Computed values

| Formula | Method | Remark | Result |
|---|---|---|---|
| non-crystalline W50Ni25P25 | DFT-r2SCAN | a learned potential made the glass | harmonic heat capacity at 100 K 0.124 J/g·K; harmonic heat capacity at 150 K 0.160 J/g·K; harmonic heat capacity at 200 K 0.180 J/g·K; harmonic heat capacity at 250 K 0.192 J/g·K; harmonic heat capacity at 300 K 0.199 J/g·K; harmonic heat capacity at 400 K 0.207 J/g·K |
| 56.1Ta2O5-30.8Nb2O5-13.1ZrO2 glass (mol%) | r2SCAN+rVV10 | a learned potential made the glass | harmonic heat capacity at 100 K 0.147 J/g·K; harmonic heat capacity at 150 K 0.218 J/g·K; harmonic heat capacity at 200 K 0.272 J/g·K; harmonic heat capacity at 250 K 0.314 J/g·K; harmonic heat capacity at 300 K 0.345 J/g·K; harmonic heat capacity at 400 K 0.386 J/g·K |
| non-crystalline Cu44Zr44Al8Co2Hf2 | DFT-r2SCAN | a learned potential made the glass | harmonic heat capacity at 500 K 0.326 J/g·K; harmonic heat capacity at 600 K 0.328 J/g·K |
| 70.1SiO2-19.5K2O-10.4Na2O glass (mol%) | r2SCAN+rVV10 | a learned potential made the glass; the cells have voids | harmonic heat capacity at 500 K 0.934 J/g·K; harmonic heat capacity at 600 K 0.980 J/g·K |
| 41.8Y2O3-58.2SiO2 glass (mol%) | r2SCAN+rVV10 | a learned potential made the glass | harmonic heat capacity at 500 K 0.632 J/g·K; harmonic heat capacity at 600 K 0.659 J/g·K |
| Si77B18C5 glass (mass density 2.479 g cm⁻³) | r2SCAN+rVV10 | a learned potential made the glass | harmonic heat capacity at 100 K 0.296 J/g·K; harmonic heat capacity at 150 K 0.472 J/g·K; harmonic heat capacity at 200 K 0.607 J/g·K; harmonic heat capacity at 250 K 0.706 J/g·K; harmonic heat capacity at 300 K 0.777 J/g·K; harmonic heat capacity at 400 K 0.867 J/g·K |
| Ge27Se56Te17 glass | r2SCAN+rVV10 | a learned potential made the glass | harmonic heat capacity at 100 K 0.203 J/g·K; harmonic heat capacity at 150 K 0.241 J/g·K; harmonic heat capacity at 200 K 0.260 J/g·K; harmonic heat capacity at 250 K 0.270 J/g·K; harmonic heat capacity at 300 K 0.276 J/g·K; harmonic heat capacity at 400 K 0.283 J/g·K |
| 47.1Al2O3-32.4SrO-10.3HfO2-10.3SiO2 glass (mol%) | r2SCAN+rVV10 | a learned potential made the glass | harmonic heat capacity at 100 K 0.215 J/g·K; harmonic heat capacity at 150 K 0.330 J/g·K; harmonic heat capacity at 200 K 0.426 J/g·K; harmonic heat capacity at 250 K 0.504 J/g·K; harmonic heat capacity at 300 K 0.565 J/g·K; harmonic heat capacity at 400 K 0.649 J/g·K |
| 65.3Al2O3-34.7ZrO2 glass (mol%) | r2SCAN+rVV10 | a learned potential made the glass | harmonic heat capacity at 500 K 0.831 J/g·K; harmonic heat capacity at 600 K 0.872 J/g·K |
| 52SnO2-48ZnO glass (mol%) | r2SCAN+rVV10 | a learned potential made the glass | harmonic heat capacity at 500 K 0.483 J/g·K; harmonic heat capacity at 600 K 0.497 J/g·K |
| amorphous Fe60P25Ni15 | DFT-r2SCAN | a learned potential made the glass | harmonic heat capacity at 100 K 0.254 J/g·K; harmonic heat capacity at 150 K 0.349 J/g·K; harmonic heat capacity at 200 K 0.401 J/g·K; harmonic heat capacity at 250 K 0.431 J/g·K; harmonic heat capacity at 300 K 0.449 J/g·K; harmonic heat capacity at 400 K 0.469 J/g·K |
| 90.7SiO2-9.3Li2O glass (mol%) | r2SCAN+rVV10 | a learned potential made the glass | harmonic heat capacity at 500 K 1.03 J/g·K; harmonic heat capacity at 600 K 1.10 J/g·K |
| Ge18As5Te40S37 glass | r2SCAN+rVV10 | a learned potential made the glass; the alloy has partly unmixed | harmonic heat capacity at 100 K 0.203 J/g·K; harmonic heat capacity at 150 K 0.244 J/g·K; harmonic heat capacity at 200 K 0.268 J/g·K; harmonic heat capacity at 250 K 0.281 J/g·K; harmonic heat capacity at 300 K 0.290 J/g·K; harmonic heat capacity at 400 K 0.299 J/g·K |
| amorphous In49Ga19Sn18Zn14 oxide | r2SCAN+rVV10 | a learned potential made the glass | harmonic heat capacity at 100 K 0.176 J/g·K; harmonic heat capacity at 150 K 0.256 J/g·K; harmonic heat capacity at 200 K 0.317 J/g·K; harmonic heat capacity at 250 K 0.362 J/g·K; harmonic heat capacity at 300 K 0.394 J/g·K; harmonic heat capacity at 400 K 0.435 J/g·K |
| As19Ge6Se75 glass | r2SCAN+rVV10 | a learned potential made the glass | harmonic heat capacity at 500 K 0.314 J/g·K; harmonic heat capacity at 600 K 0.316 J/g·K |
| Hf0.78Si0.22O0.8N0.8 glass | r2SCAN+rVV10 | a learned potential made the glass | harmonic heat capacity at 500 K 0.331 J/g·K; harmonic heat capacity at 600 K 0.345 J/g·K |
| 69.3SnO2-16.3Ga2O3-14.4In2O3 glass (mol%) | r2SCAN+rVV10 | a learned potential made the glass | harmonic heat capacity at 100 K 0.165 J/g·K; harmonic heat capacity at 150 K 0.246 J/g·K; harmonic heat capacity at 200 K 0.308 J/g·K; harmonic heat capacity at 250 K 0.356 J/g·K; harmonic heat capacity at 300 K 0.390 J/g·K; harmonic heat capacity at 400 K 0.435 J/g·K |
| amorphous Si60B22Al18 oxynitride with 41% N | r2SCAN+rVV10 | a learned potential made the glass | harmonic heat capacity at 100 K 0.222 J/g·K; harmonic heat capacity at 150 K 0.381 J/g·K; harmonic heat capacity at 200 K 0.522 J/g·K; harmonic heat capacity at 250 K 0.645 J/g·K; harmonic heat capacity at 300 K 0.749 J/g·K; harmonic heat capacity at 400 K 0.909 J/g·K |
| Si0.35Al0.26Mg0.23B0.16O0.669N0.594 glass | r2SCAN+rVV10 | a learned potential made the glass | harmonic heat capacity at 500 K 1.04 J/g·K; harmonic heat capacity at 600 K 1.10 J/g·K |
| 35ZrO2-65TeO2 glass (mol%) | r2SCAN+rVV10 | a learned potential made the glass | harmonic heat capacity at 100 K 0.184 J/g·K; harmonic heat capacity at 150 K 0.263 J/g·K; harmonic heat capacity at 200 K 0.321 J/g·K; harmonic heat capacity at 250 K 0.364 J/g·K; harmonic heat capacity at 300 K 0.395 J/g·K; harmonic heat capacity at 400 K 0.435 J/g·K |
| amorphous Ca68Ti20La12 | DFT-r2SCAN | a learned potential made the glass; the alloy has partly unmixed; some cells are partly ordered | harmonic heat capacity at 500 K 0.460 J/g·K; harmonic heat capacity at 600 K 0.461 J/g·K |
| Si0.77Zr0.18B0.05O1.293N0.454 glass | r2SCAN+rVV10 | a learned potential made the glass | harmonic heat capacity at 100 K 0.214 J/g·K; harmonic heat capacity at 150 K 0.346 J/g·K; harmonic heat capacity at 200 K 0.458 J/g·K; harmonic heat capacity at 250 K 0.554 J/g·K; harmonic heat capacity at 300 K 0.633 J/g·K; harmonic heat capacity at 400 K 0.752 J/g·K |
| 57.1SiO2-21.4Al2O3-21.4P2O5 glass (mol%) | r2SCAN+rVV10 | a learned potential made the glass | harmonic heat capacity at 100 K 0.266 J/g·K; harmonic heat capacity at 150 K 0.416 J/g·K; harmonic heat capacity at 200 K 0.544 J/g·K; harmonic heat capacity at 250 K 0.651 J/g·K; harmonic heat capacity at 300 K 0.740 J/g·K; harmonic heat capacity at 400 K 0.876 J/g·K |
| amorphous Ta52Ga35Nb13 oxide | r2SCAN+rVV10 | a learned potential made the glass | harmonic heat capacity at 100 K 0.153 J/g·K; harmonic heat capacity at 150 K 0.224 J/g·K; harmonic heat capacity at 200 K 0.279 J/g·K; harmonic heat capacity at 250 K 0.320 J/g·K; harmonic heat capacity at 300 K 0.351 J/g·K; harmonic heat capacity at 400 K 0.393 J/g·K |
| Sb27Ga17Te50Se6 glass | r2SCAN+rVV10 | a learned potential made the glass | harmonic heat capacity at 500 K 0.218 J/g·K; harmonic heat capacity at 600 K 0.219 J/g·K |
| non-crystalline Ni60Nb31Mo9 | DFT-r2SCAN | a learned potential made the glass | harmonic heat capacity at 100 K 0.205 J/g·K; harmonic heat capacity at 150 K 0.266 J/g·K; harmonic heat capacity at 200 K 0.296 J/g·K; harmonic heat capacity at 250 K 0.311 J/g·K; harmonic heat capacity at 300 K 0.320 J/g·K; harmonic heat capacity at 400 K 0.330 J/g·K |
| 46.2Ta2O5-24.8Y2O3-29.1ZrO2 glass (mol%) | r2SCAN+rVV10 | a learned potential made the glass | harmonic heat capacity at 100 K 0.143 J/g·K; harmonic heat capacity at 150 K 0.214 J/g·K; harmonic heat capacity at 200 K 0.268 J/g·K; harmonic heat capacity at 250 K 0.309 J/g·K; harmonic heat capacity at 300 K 0.339 J/g·K; harmonic heat capacity at 400 K 0.378 J/g·K |
| amorphous Si41Al38Ca21 oxynitride with 50% N | r2SCAN+rVV10 | a learned potential made the glass | harmonic heat capacity at 100 K 0.225 J/g·K; harmonic heat capacity at 150 K 0.384 J/g·K; harmonic heat capacity at 200 K 0.522 J/g·K; harmonic heat capacity at 250 K 0.636 J/g·K; harmonic heat capacity at 300 K 0.728 J/g·K; harmonic heat capacity at 400 K 0.860 J/g·K |
| non-crystalline Zr69Ca19B7P5 | DFT-r2SCAN | a learned potential made the glass; the alloy has partly unmixed | harmonic heat capacity at 500 K 0.334 J/g·K; harmonic heat capacity at 600 K 0.336 J/g·K |
| amorphous Fe43Co34B15Ta8 | DFT-r2SCAN | a learned potential made the glass | harmonic heat capacity at 500 K 0.394 J/g·K; harmonic heat capacity at 600 K 0.400 J/g·K |
| 44.6SiO2-41.1HfO2-14.3Al2O3 glass (mol%) | r2SCAN+rVV10 | a learned potential made the glass | harmonic heat capacity at 100 K 0.161 J/g·K; harmonic heat capacity at 150 K 0.249 J/g·K; harmonic heat capacity at 200 K 0.321 J/g·K; harmonic heat capacity at 250 K 0.379 J/g·K; harmonic heat capacity at 300 K 0.425 J/g·K; harmonic heat capacity at 400 K 0.491 J/g·K |
| amorphous Si54Mg46 oxynitride with 38% N | r2SCAN+rVV10 | a learned potential made the glass | harmonic heat capacity at 500 K 1.01 J/g·K; harmonic heat capacity at 600 K 1.07 J/g·K |